Simulation summary

compound & symmetry & system & functional & result \\
\hline
Mn2SbPb & P-6m2 & +2% biaxial strain in the (0001) plane & DFT (PBEsol) & D(E) averaged from about 0.2 eV below to about 0.2 eV above EF 0.574 states/eV per atom; average electron speed at the Fermi level 4.689 10⁵ m/s; electron spin polarization in an energy window around EF -0.61 %; largest local magnetic moment (spin contribution) 3.233 μB \\
intermetallic Ir2Pd & I4/mmm & (001) in-plane biaxial strain of +1.6% & SCAN & D(E) averaged from about 0.2 eV below to about 0.2 eV above EF 1.075 states/eV per atom; average electron speed at the Fermi level 4.487 10⁵ m/s; strain-induced change in total energy 10.05 meV/atom; average in-plane stress (σxx + σyy)/2 (tensile > 0) 7.143 GPa \\
CoMnCTe & Pmn21 & - & DFT (PBEsol) & D(E) averaged from about 0.2 eV below to about 0.2 eV above EF 0.556 states/eV per atom; electron spin polarization in an energy window around EF -11.64 %; largest local magnetic moment (spin contribution) 1.986 μB \\
CaMoO3 (calcium molybdenum oxide) & Pm-3m & pressurized to 20 GPa & r2SCAN meta-GGA & D(E) averaged from about 0.2 eV below to about 0.2 eV above EF 0.311 states/eV per atom \\
intermetallic AlCu3 & Pmm2 & - & DFT (PBEsol) & D(E) averaged from about 0.2 eV below to about 0.2 eV above EF 0.280 states/eV per atom; direction-averaged Drude plasma frequency 7.715 eV; ρ × λ (directional average) 8.415 10⁻¹⁶ Ω m² \\
CaOsO2Se & P4/mmm & - & DFT (PBE) & D(E) averaged from about 0.2 eV below to about 0.2 eV above EF 0.420 states/eV per atom \\
Ti3PtSi4 (titanium platinum silicide) & Pm & (001) in-plane biaxial strain of +1% & DFT (PBE) & D(E) averaged from about 0.2 eV below to about 0.2 eV above EF 0.641 states/eV per atom \\
yttrium phosphide (YP) & Fm-3m & - & r2SCAN meta-GGA & D(E) averaged from about 0.2 eV below to about 0.2 eV above EF 0.075 states/eV per atom; G_VRH 64.48 GPa; polycrystalline Young's modulus (Hill) 156.2 GPa; elastic stiffness c11 208.1 GPa; elastic stiffness c12 30.96 GPa; elastic stiffness c44 52.02 GPa \\